formula; space group; system; functional; remark; result
Rh(Me-amd)(CO)2 adsorbed on Rh(111) precovered with 7.6 CO per nm²; -; 1.57 nm² cell, Me-amd: N,N'-dimethylacetamidinate; r2SCAN+rVV10//rev-vdW-DF2; "the same calculation in rev-vdW-DF2 missed its lab check on clean surfaces; a ligand is bound by another atom than usual; the slab's lower magnetic state isn't used"; change in adsorption energy from the clean surface (positive if weaker) 0.70 eV
the reaction 6 MoF5(g) → Mo(s) + 5 MoF6(g); -; -; optB88-vdW//rev-vdW-DF2; this method missed its lab check, putting depositions too far uphill; "electronic reaction energy -3.19 eV; reaction free energy with each gas at 1 bar (200 °C) -0.97 eV; reaction free energy with each gas at 1 bar (300 °C) -0.53 eV; reaction free energy with each gas at 1 bar (400 °C) -0.09 eV"
the reaction SiHN(CH3)2* → N(CH3)2* + SiH* on Si/Ti-terminated Ti5Si3(0001); -; -; r2SCAN+rVV10//rev-vdW-DF2; "not checked against measurements; run without spin, with rev-vdW-DF2's change with spin added; the program warned about an electronic state"; reaction energy (each species adsorbed separately) -0.05 eV
silanol-terminated SiO2(101) in the α-cristobalite structure, α_OH = 4.9 OH/nm² (single silanols only); -; "reaction O-SbCl2* + Te(SiMe3)2 → O-SbCl(Te(SiMe3))* + SiMe3Cl (ligand swap with a co-reactant; following O-H* + SbCl3 → O-SbCl2* + HCl; the grafted Sb is bonded to one O of the surface), 1.63 nm² slab cell"; transition-state theory on r2SCAN+rVV10; not checked against measurements; "log10 of the rate constant of crossing the barrier in s⁻¹ (from the adsorbed state, 100 °C) -0.9; log10 of the rate constant of crossing the barrier in s⁻¹ (from the adsorbed state, 200 °C) 1.8; log10 of the rate constant of crossing the barrier in s⁻¹ (from the adsorbed state, 300 °C) 3.5; log10 of the rate constant of crossing the barrier in s⁻¹ (from the adsorbed state, 400 °C) 4.7"
a single Nb adatom on Al(100); -; -; r2SCAN+rVV10; "this method missed its lab check on barriers; the adatom is metastable, as it's lower once it enters or rearranges the surface; functionals disagree on its spin"; barrier for exchange with a surface atom 0.258 eV
a-ZrSiO4; -; one triplet O2 molecule; rev-vdW-DF2 on r2SCAN+rVV10 geometries; "not checked against measurements; a learned potential made the glass; the search can miss sites where the gas takes an electron or reacts"; solution energy at the lowest site (from the free gas, negative if bound, median over 5 cells) 0.18 eV
a-InGaZnO4 surface, OH coverage 6.9 nm⁻²; -; "reaction O-SiCl3* + H2O → O-SiCl2(OH)* + HCl (co-reactant's ligand exchange; following O-H* + SiCl4 → O-SiCl3* + HCl; the grafted Si is bonded to one O of the surface), 1.16 nm² slab cell"; ωB97M-V//r2SCAN+rVV10; "not checked against measurements; one patch of a glass that a learned potential made"; "adsorption energy before reaction (negative if bound) -0.73 eV; reaction energy (from the separated reactants to the separated products) -0.17 eV; reaction energy (from the separated reactants to the separated products, at the best site found) -0.49 eV; reaction energy (from the separated reactants to the adsorbed products, before desorption) -0.50 eV; desorption energy of the gaseous product 0.32 eV"
AlSb; F-43m; (100) surface, 18.5 Å slab, with a stepped cut in a cell of 6.18 × 6.18 Å; r²SCAN; "the clean faces are a reconstruction, which may need heat to form; may depend on the slab's thickness; on a k-mesh that may miss the band edges"; computed band gap of the slab (with its surface states) 0.97 eV
amorphous indium-gallium oxide (2:1 In:Ga); -; "O atom (bonded to 1 In and 2 Ga; 2.76 Å from the defect) at an O vacancy holding one H (charge +1; as H on metal; the missing O was bonded to 2 In and 1 Ga; nearest metals Ga at 1.9 Å, In at 2.1 Å, In at 2.7 Å, In at 3.3 Å and In at 3.5 Å)"; r²SCAN; "not checked against measurements; a learned potential made the glass; without the cell's charged background, about 0.2 eV higher per unit of positive charge; with the core hole its sign may differ"; "initial-state O 1s binding-energy shift (relative to its element's mean in the defect-free film) 0.31 eV; initial-state O 1s binding-energy shift (relative to the same atom without the defect) 0.11 eV"
adsorbate-free Ag(111) surface; -; ordered monolayer of the phosphonic acid C18H39O3P (R-PO(OH)2 → RPO3* + H2, R = octadecyl), surface density 4.63 molecules per nm², 1 in each cell; optB88-vdW on rev-vdW-DF2 geometries; "this kind of calculation missed its lab check; such changes were mostly too negative; noisy by about 0.05 eV"; change in work function on coating 0.50 eV
amorphous indium-zinc oxide (1:3 In:Zn); -; "O atom (bonded to 3 Zn; to 4 Zn without the defect; 1.91 Å from the defect) at interstitial H (charge +1; as a hydroxyl; nearest metals Zn at 2.4 Å, Zn at 2.4 Å, Zn at 2.6 Å, In at 2.6 Å and In at 2.9 Å)"; HSE06 on r2SCAN geometries; "such values missed their lab check; a learned potential made the glass; the sign means little, as η is near 1"; quadrupole coupling C_Q of ¹⁷O 1.39 MHz
adsorbate-free Ir(111) surface; -; ordered monolayer of the amine C12H27N (R-NH2 → RNH2*, R = dodecyl), surface density 3.93 molecules per nm², 1 in each cell; r2SCAN+rVV10 on rev-vdW-DF2 geometries; "not checked against measurements; a thicker slab probably binds a little more strongly"; reaction energy per molecule (from the uncoated surface and the gas, negative if favourable) -2.31 eV
monoclinic ZrO2; P21/c; Ge on Zr's site next to Sr on Zr's site, charge -1, spin 1/2, about C1 symmetry, nucleus: O with 1 O at 2.12 Å and 3 Zr at 2.13 to 2.16 Å, with the most spin; HSE06; this charge is never the stable one; "isotropic ¹⁷O hyperfine coupling a -72.2 MHz; axial ¹⁷O hyperfine coupling b (A∥ = a + 2b) -82.0 MHz; quadrupole coupling eQVzz/h of ¹⁷O -7.18 MHz; field-gradient asymmetry η 0.20; net spin on the atom (in its Voronoi cell) 0.501 electrons; net s spin on the atom (in its PAW sphere) 0.012 electrons"
freestanding (011)-oriented Hf0.5Zr0.5O2 thin film 8 cation layers thick, cut from the ferroelectric orthorhombic Pca2_1 phase; -; polar axis c, Hf and Zr in alternate planes, with 1 × (O added as a peroxide) on each face per 37 Å² cell, faces named by its polarization as cut; r2SCAN+rVV10; "not checked against measurements; the film left that phase as it relaxed, and what it became depends on the search"; "excess energy per surface area (mean of both faces, relative to the crystal and free O2 at 0 K) 1.688 J/m²; energy relative to the bulk monoclinic (P21/c) phase and free O2 at 0 K 532.3 meV per cation; vacuum level at the polarization's positive face minus that at its negative face 0.01 eV"
Si(100)(2×1) with 0.5 ML OH and 0.5 ML H paired on each dimer, with OH confined to one side of the row; -; "C atom (in a molecule with no bond to the surface; bonded to H and 2 N) of intact adsorbed imidazole, coverage 0.85 × 10¹⁴ cm⁻²"; PBEsol ΔSCF on r2SCAN+rVV10 geometries; "not checked against measurements; the surface is metastable, as it has a lower form"; core-level C 1s binding-energy shift (relative to C bonded to H and 2 N in gaseous imidazole) -0.50 eV
amorphous gallium-zinc oxide (2:1 Ga:Zn); -; "Ga atom (with a share of the trapped electrons; neighbours O at 1.90, 1.92 and 1.97 Å; nearest metal Ga at 2.52 Å; 4.04 Å from the defect) at interstitial H (charge -1; as a hydroxyl; nearest metals Zn at 2.3 Å, Ga at 2.5 Å, Ga at 3.1 Å, Zn at 3.4 Å and Ga at 3.4 Å)"; r²SCAN; "not checked against measurements; a learned potential made the glass; metals trap two of the electrons; without the cell's charged background, about 0.2 eV higher per unit of positive charge; with the core hole its sign may differ"; "initial-state Ga 1s binding-energy shift (relative to its element's mean in the defect-free film) -0.10 eV; initial-state Ga 1s binding-energy shift (relative to the same atom without the defect) 0.16 eV"